the (10$\bar{1}$0) Sn$_2$Al$_3$CoY$_3$ surface (space group P$\bar{6}$2m, No. 189) (18.6 Å thick) was studied in r²SCAN+rVV10, where its surface energy equals 1.2 J/m².
Within PBEsol+DMFT, a neutral cobalt-on-ruthenium antisite (Co$_{Ru}$) in CoRuMoTi$_3$ (space group P4mm, No. 99) (24-atom simulation cell) is found to have a largest lasting moment of a d shell in the paramagnet of 0.280 μB and a largest instantaneous moment of a d shell of 1.755 μB.
Vanadium-site hafnium (Hf$_{V}$) (site 1 of 3) in MoV$_5$ (space group P$\bar{3}$m1, No. 164) (1/30 substitution) was studied in DFT (r2SCAN), where its substitution energy equals 1.0 eV.
Within HISS+SOC, the (001) surface of Cs2PdH2 (space group Pnnm) (8.1 Å film) is found to have a calculated smallest direct gap of 2.313 eV.
Within DFT (r2SCAN), the (100) Al$_2$MgGeN$_4$ surface (space group I$\bar{4}$2m, No. 121) (6.8 Å thick) is found to have a mean distance to the nearest neighbour of 1.830 Å, a distance between the film's outermost nuclei of 6.575 Å and a shortest distance between two atoms of 1.746 Å.
Beryllium-site germanium (Ge$_{Be}$) in BeO (beryllium oxide) (space group P4$_2$/mnm, No. 136) (1/16 substitution) was studied in DFT (LDA), where its calculated widest gap near the Fermi level equals 3.368 eV and its calculated gap between filled and empty levels equals 3.368 eV. Experimentally, undoped BeO (P63mc) has a band gap of 10.6 eV.
Within rVV10, a nanosheet of Bi$_2$Sb$_2$S$_3$Se$_3$ (space group Pmc2$_1$, No. 26) (1L) (remark: doubtful) is found to have an ionization potential of 5.8 eV.
Within DFT (r2SCAN), the (010) surface of ZrPdGe (space group Pnma) (7.9 Å film) is found to have a calculated band gap of 0.0 eV.
Within HISS, a slab model of the (10$\bar{1}$0) surface of Cu$_6$La$_2$Sr (approximately 13 Å in thickness, {11-20}-oriented in the parent hexagonal frame, silver in place of the outermost copper) is found to have a work function of 3.5 eV.
Within hybrid DFT (HSE06), a slab model of the (10$\bar{1}$0) surface of Ga$_2$Cu$_3$Pd$_4$ (approximately 7 Å thick, indexed in the ordered unit cell, with Mn on the outermost Cu sites) is found to have a work function of 4.2 eV.
Within mBEEF, Pb$_2$Fe (space group I4/mcm, No. 140) (remark: doubtful: it includes the strain energy of another functional's geometry) is found to have an energy of formation of 0.2 eV per atom.
the (110) Pd$_2$TiHf$_3$ surface (space group P4mm, No. 99) (9.1 Å thick) was studied in DFT (r2SCAN), where its work function equals 3.9 eV.
NbPtS2Se2 (space group Cm) was studied in DFT (LDA), where its density of states within about 0.4 eV of the Fermi level equals 0.494 states/eV per atom.
Platinum-site calcium (Ca$_{Pt}$) (site 1 of 3) in PtS (platinum(II) sulfide) (space group P4$_2$/m, No. 84) (1/16 substitution) was studied in hybrid DFT (HSE06) (remark: doubtful: it includes the strain energy of another functional's geometry), where its substitution energy equals -1.4 eV.
Within hybrid DFT (HSE06), S substituting for O (site 2 of 4) in Cd2SnSi2O8 (space group C2/m) (1 in 16) is found to have a calculated widest gap near the Fermi level of 2.603 eV and a calculated gap between filled and empty levels of 2.603 eV.
Within r²SCAN+D3(BJ), the (100) Zn$_2$CdMgO$_4$ surface (space group I$\bar{4}$m2, No. 119) (11.1 Å thick) (remark: doubtful: it includes the strain energy of another functional's geometry) is found to have a surface energy of 1.0 J/m².
Br4I3Cl (space group Imm2) was studied in r²SCAN+D3(BJ), where its calculated band gap equals 1.3 eV.
Oxygen-site chlorine (Cl$_{O}$) (4-fold site) in VZnO$_3$ (space group Cmcm, No. 63) (1/18 substitution) was studied in DD-PBE0 (remark: doubtful), where its calculated widest gap near the Fermi level equals 1.435 eV.
Within DFT (r2SCAN), AuTi$_2$ (space group I4/mmm, No. 139) is found to have a lattice constant a of 3.013 Å, a lattice constant c of 11.22 Å, a density of 9.541 g/cm³, a mean distance to the nearest neighbour of 2.825 Å and a shortest distance between two atoms of 2.814 Å.
Within r²SCAN+SOC, a neutral Ga interstitial in InGa5Al2Sb8 (space group P1) (32-atom cell, from the pure elements) (remark: doubtful: it includes the strain energy of another functional's geometry) is found to have a defect formation energy of 1.7 eV.
Cu$_3$Pd$_7$ (space group C2/m, No. 12) was studied in BEEF-vdW, where its density of states within about 0.4 eV of the Fermi level equals 1.012 states/eV per atom.
Within MACE-MPA-0 (machine-learned potential), Cu$_2$Ag (space group P3$_1$12, No. 151) is found to have a shear modulus (Hill average) of 32.85 GPa, a Young's modulus (Hill average) of 89.81 GPa, an elastic constant C11 of 167.0 GPa, an elastic constant C12 of 92.16 GPa, an elastic constant C13 of 75.64 GPa and an elastic constant C33 of 190.7 GPa.
GaPd$_3$Ca$_2$ (space group R$\bar{3}$m, No. 166) was studied in PET-MAD-S 1.6 (machine-learned potential), where its shear modulus (Hill average) equals 37.78 GPa, its Young's modulus (Hill average) equals 99.12 GPa, its elastic constant C11 equals 152.4 GPa, its elastic constant C12 equals 54.56 GPa, its elastic constant C13 equals 51.26 GPa and its elastic constant C33 equals 172.0 GPa.
Within DFT (r2SCAN), B substituting for N (next to 3 Ta and 2 Y) in YTa2N4 (space group Cmcm) (1 in 24) is found to have a lattice constant a of 3.123 Å, a lattice constant b of 10.21 Å, a lattice constant c of 10.35 Å, a mean distance from the doped site to its 5 nearest neighbours of 2.263 Å and a change in volume per atom of 0.979 %.